With one-shot HSE06 on r2SCAN+rVV10 orbitals and geometries, we obtain for the 4-cation-layer unsupported (101) slab of anatase TiO₂ (space group I41/amd) (4 adsorbed H₂O per face in a 2×1 cell (39 Å²)) (remark: not checked against measurements; some molecules are loosely bound and turn easily; sensitive to the arrangement of H; one-shot gaps come out too wide in this compound; the k-mesh can miss a band edge) an E_vac − E_CBM averaged over both faces of 4.09 eV and a calculated electronic band gap (counting any surface states) of 4.22 eV.
Calculations on an O atom (neighbours Ga at 1.86 Å (which has 4 O), In at 2.15 Å (6 O), In at 2.16 Å (5 O); 2.57 Å from the defect) at interstitial H (charge -1; as H on metal; nearest metals Zn at 1.7 Å, Ga at 1.7 Å, Ga at 3.1 Å, In at 3.4 Å and In at 3.4 Å) in InGaZnO₄ with an amorphous structure with r²SCAN (remark: not checked against measurements; a learned potential made the glass; usually not the lowest form at this charge; includes a lasting rearrangement of the glass; without the cell's charged background, about 0.2 eV higher per unit of positive charge; with the core hole its sign may differ) yield an O 1s binding energy shift in the initial-state approximation, relative to the O mean in the pristine film of -0.22 eV and an initial-state O 1s core-level shift (CLS) from the same atom's binding energy in the pristine structure of -0.75 eV.
With r2SCAN with a full core hole, we obtain for an O atom (neighbours Ga at 1.80 Å (which has 4 O), Ga at 1.89 Å (6 O), Ga at 2.14 Å (6 O)) in amorphous Ga2O3 (defect-free, quenched sample 4, 1 eV broadening, energy scale calibrated to ZnO's measured peak) (remark: not checked against measurements; a learned potential made the glass) an absolute height of the 1st of 2 peaks in the oxygen K-edge absorption spectrum of 1.26 Mb and a σ_abs at O K-edge peak 2 of 2 of 0.98 Mb.
With r2SCAN+rVV10//rev-vdW-DF2, we obtain for PO on the Al/Sc-terminated (111) surface of Al₃Sc (remark: the same calculation in rev-vdW-DF2 missed its lab check) a formation energy E_f with respect to gaseous H₂O, PH₃ and H₂ of -1.33 eV.
With one-shot HSE06 on r2SCAN+rVV10 orbitals and geometries, we obtain for a slab model of the orthorhombic Pca21 Hf₀.₅Zr₀.₅O₂ (100) surface (free-standing, 12 cation layers) (Ps along c, interleaved Hf and Zr atomic layers, nothing adsorbed) (remark: this method missed its lab check; the k-mesh can miss a band edge) a bulk-referenced ionization potential of the positively polarized surface of 8.42 eV and an ionization energy from the bulk VBM at the negative polar surface of 8.88 eV.
Calculations on the reaction C6H12BO3* + H* → C6H13BO3 at a full inhibitor layer of pinacolborane (bound by HBpin + H* → BC6H12O2* + H2; 2.8 per nm²) on amorphous SiO2 with 4.1 OH per nm² (1.45 nm² cell) with transition-state theory on ωB97M-V//r2SCAN+rVV10 (remark: r2SCAN+rVV10 missed its lab check on layers' densities and losses; one patch of a glass that a learned potential made; the loss may only thin the layer; the reference surface relaxed to a lower form; the slab has a lower form) yield a log10 of the net rate per site in s⁻¹ at 150 °C, ignoring competing reactions of -8.5, a log10 of the net rate per site in s⁻¹ at 250 °C, ignoring competing reactions of -4.5, a log10 of the net rate per site in s⁻¹ at 350 °C, ignoring competing reactions of -1.7 and a log10 of the net rate per site in s⁻¹ at 450 °C, ignoring competing reactions of 0.2.
With r2SCAN+rVV10, we obtain for the reaction Ge2H6(g) + Cl* → GeH3* + GeH3Cl(g) (exchange with a surface group; the two bonds swap partners) at a surface Ge atom next to Ge on Cl-covered Si(001)-2×1 (2.36 nm² simulation cell) (remark: not checked against measurements; includes a rearrangement after desorption) an E_des of the gaseous product of -0.08 eV.
With r2SCAN+rVV10, we obtain for a free-standing rutile (P42/mnm) SnO₂(110) slab with 8 cation layers (clean surface) (remark: the same calculation in HSE06 missed its lab check; the k-mesh can miss a band edge) an ionisation energy from the bulk band edge (mean of both faces) of 8.28 eV.
Calculations on a Zn atom (neighbours O at 1.84, 1.87 and 2.16 Å; nearest metal Zn at 2.81 Å; 2.08 Å from the defect) at an O vacancy (charge +1; the missing O was bonded to 1 In and 3 Zn; nearest metals Zn at 1.5 Å, Zn at 2.1 Å, In at 2.5 Å, Zn at 3.5 Å and Ga at 3.6 Å) in amorphous InGaZnO_x (In/Ga/Zn molar ratio 2/1/2) with r²SCAN (remark: a learned potential made the glass; it may ionize in a larger cell; this form is never the stable one in HSE06) yield an atomic s spin population ρs in the PAW sphere of 0.015 electrons, a p-projected spin density integrated over the atomic PAW sphere of 0.027 electrons and a d contribution to the atomic spin moment inside the PAW sphere of 0.017 electrons.
With RPBE//rev-vdW-DF2, we obtain for adsorbed CH₂C(O)CHCCHC on Ir(111) (remark: the same calculation in rev-vdW-DF2 missed its lab check) a formation energy E_f with respect to gaseous CH₄, H₂O and H₂ of 8.51 eV.
With ωB97M(2)//PBE0-D3(BJ), we obtain for the gas-phase reaction ZrCp2Cl2 + H2O → ZrCpCl2(OH) + CpH (remark: not checked against measurements; the barrier from the reactants' complex may be much higher) a single-step enthalpy of the transition state relative to separated reactants at 298 K of 102.2 kJ/mol.
Calculations on an O atom (bonded to 2 In and 2 Zn; 3.82 Å from the defect) at an O vacancy holding one H (charge +1; as H on metal; the missing O was bonded to 1 In and 2 Zn; nearest metals Zn at 1.9 Å, In at 2.0 Å, Zn at 2.0 Å, In at 3.2 Å and Zn at 3.3 Å) in amorphous In-Zn oxide (In:Zn = 1:2) with HSE06 on r2SCAN geometries (remark: such values missed their lab check; a learned potential made the glass) yield a nuclear quadrupole coupling constant C_Q of ¹⁷O of -2.92 MHz.
Calculations on the reaction HfCpCl3 → Hf(C5H5)Cl2* + Cl* (HfCpCl3 = trichloro(cyclopentadienyl)hafnium) on bare (001) face of TiSi₂ in the C54 structure (Strukturbericht notation) (1.57 nm² periodic slab model) with RPBE//r2SCAN+rVV10 (remark: not checked against measurements; other bonds change too; the slab has a lower form) yield a reaction energy from the separated reactants to the adsorbed products of -1.35 eV.
Calculations on the Se–vacancy pair (V_{Si}–Se_{Si}) in Si (charge +1, spin 1/2, about Cs symmetry, nucleus: Si with 4 Si at 2.35 to 2.36 Å, 5.89 Å from the atom with the most spin) with HSE (remark: the isotropic part lacks core polarization) yield a smallest-magnitude principal value of the ²⁹Si hyperfine tensor of -9.03 MHz, a ²⁹Si principal hyperfine coupling constant (intermediate in magnitude) of -9.40 MHz and a ²⁹Si A-tensor eigenvalue of greatest magnitude of -14.7 MHz.
With r²SCAN, we obtain for a Zn atom (bonded to 5 O; 3.72 Å from the defect) at interstitial H (charge -1; as H on metal; nearest metals Zn at 1.6 Å, Ga at 1.8 Å, Zn at 2.8 Å, Zn at 2.9 Å and Ga at 2.9 Å) in amorphous InGaZnO_x (In/Ga/Zn molar ratio 1/3/2) (remark: such values missed their lab check; a learned potential made the glass; usually not the lowest form at this charge) a C_Q (e²qQ/h) of ⁶⁷Zn of -9.0 MHz and an EFG asymmetry parameter η of 0.82.
With HSE, we obtain for hexagonal La₂B₃Cl (P6̄m2, no. 187) (r2SCAN-relaxed structure) a product of bulk resistivity and electron mean free path for current along a, with constant mean free path of 57.6 ×10⁻¹⁶ Ω m², a ρ₀λ product along c (constant mean free path approximation) of 34.2 ×10⁻¹⁶ Ω m² and a ρ×λ figure of merit (constant mean free path, from the isotropic average of the conductivity tensor) of 46.9 ×10⁻¹⁶ Ω m².
Calculations on N interstitial at a basal ⟨a⟩ edge dislocation in hexagonal Co (P6₃/mmc, no. 194) (1/3⟨11-20⟩(0001) slip system, line direction ξ = ⟨1-100⟩, 1 defect per 8.7 Å of line length) with r2SCAN on RPBE geometries (remark: this method missed its lab check in other metals; this method wrongly puts fcc cobalt below hcp) yield a segregation energy to the dislocation, sign chosen so that positive means attraction of 0.18 eV.
Calculations on the reaction cod* → cyclo[CCH2CH2CHCHCH2CH2CH]* + H* on Rh(211) (cod: 1,5-cyclooctadiene) with rev-vdW-DF2 (remark: this method missed its lab check) yield an ETS − EIS, with the adsorbed reactant as initial state of 0.40 eV and an apparent activation energy relative to the gas-phase reactant of -2.32 eV.
Calculations on a surface O atom (bonded to H and 2 Hf; donating an H bond to O; 0.1 Å above the adsorbate-free surface's top heavy atom) beside reacted H2O (split into OH (on Hf) and H (on O)) on HfO₂(1̄11) (monoclinic, clean surface) (surface concentration Γ = 0.76 nm⁻²) with r2SCAN ΔSCF on r2SCAN+rVV10 geometries (remark: its lab check passed, but had no case like this; other products may be lower) yield an O 1s BE (vs. E_vac of the adsorbate-free surface, one-point calibration to experiment) of 536.47 eV, an O 1s binding energy shift relative to the substrate peak of 0.98 eV, an O 1s CLS in the initial-state approximation, relative to the substrate peak of 0.04 eV and a final-state (screening) contribution to the O 1s binding energy shift from the substrate line of 0.94 eV.
Calculations on an O atom (bonded to 2 Ga and 1 Zn at 1.83 to 2.13 Å) in amorphous Ga-Zn oxide (Ga:Zn = 1:5) (defect-free, quenched sample 1) with LAK on r2SCAN geometries (remark: such values missed their lab check; a learned potential made the glass; the sign means little, as η is near 1) yield a nuclear quadrupole coupling constant C_Q of ¹⁷O of -5.08 MHz.
With rev-vdW-DF2, we obtain for NH* on Ni(111) (periodic surface cell of 0.85 square nanometres) (remark: not checked against measurements; the surface itself rearranges; at best metastable in rev-vdW-DF2) a mean formation energy per adsorbate at 15.3 per nm², against NH₃(g) and H₂(g) of 0.80 eV.
With r2SCAN + Boltzmann transport with a constant relaxation time, we obtain for orthorhombic In₉Ni₄La₁₁ (Cmmm, no. 65) (r²SCAN geometry, c < a < b setting) (remark: this method missed its lab check on Hall coefficients for a constant mean free path; the mean Hall coefficient's sign depends on the scattering that is assumed; may not be converged; so anisotropic that a polycrystal's value can lie far from the mean) a weak-field ordinary Hall coefficient at 295 K with the magnetic field along the a axis of -6.99 ×10⁻¹⁰ m³/C, an ordinary low-field Hall coefficient RH for B ∥ b at 295 K (negative for electrons) of -6.99 ×10⁻¹⁰ m³/C, an ordinary Hall coefficient R0 in the low-field limit (T = 295 K, H ∥ c, negative for electrons) of -23.1 ×10⁻¹⁰ m³/C and a direction-averaged ordinary low-field Hall coefficient RH at 295 K (negative for electrons) of -12.4 ×10⁻¹⁰ m³/C.
Calculations on near-surface C diffusion into the Si-terminated TaSi₂(101̄2) slab (starting at the energetically preferred surface site and ending at the preferred site in the first 2.15 Å below the surface, 1.0 C atoms/nm²) with rev-vdW-DF2 (remark: not checked against measurements) yield an overall activation barrier Ea (not ZPE-corrected) of 1.03 eV, a barrier zero-point correction ΔZPE of -0.02 eV and a pre-exponential factor at 300 °C of 8.6e+12 s⁻¹.
With PBE0-D3(BJ)//ωB97X-D3(BJ), we obtain for the gas-phase ion-pair dissociation e⁻ + BiOF → BiO⁺ + F⁻ + e⁻ (remark: not checked against measurements) a thermochemical threshold at 0 K of 8.88 eV.